Simulation summary

| compound | space group | system | theory | remark | result | lab value |
|---|---|---|---|---|---|---|
| HfZrSnS6 | Cm | - | r²SCAN+D3(BJ) | - | minimum optical phonon frequency ω_min at the Γ point (imaginary modes negative) 50.58 1/cm | - |
| HfTaN | Cmmm | - | PET-OMAD-S (machine-learned potential) | without LO-TO splitting | highest Γ-point phonon frequency 655 1/cm | - |
| Nb2Ru2CN3 | P2/m | - | r²SCAN | - | formation energy -0.30 eV/atom | - |
| Ni2Ge | P63/mmc | under biaxial strain of +1% in the (11-20) plane | HSE06 | - | minimum optical phonon frequency ω_min at the Γ point (imaginary modes negative) 95.24 1/cm | - |
| spinel MgV2O4 | Fd-3m | +2% biaxial strain in the (001) plane | r²SCAN-L | not the ground state | calculated Eg 0.00 eV | - |
| MgSnO3 | P21/m | - | AK13 | - | calculated Eg 3.82 eV | MgSnO3 (phase not stated): optical gap = 3.38 eV (film, direct allowed, spray-deposited from 1:1 Mg:Sn solution, annealed at 500 C, Tauc plot) |
| Sn2HfSiO8 | Cmmm | - | LDA | - | CBM effective mass 0.31 m_0 | - |
| SrCaAsCl | R3m | - | PET-OMat-S (machine-learned potential) | - | bulk modulus K 29 GPa | - |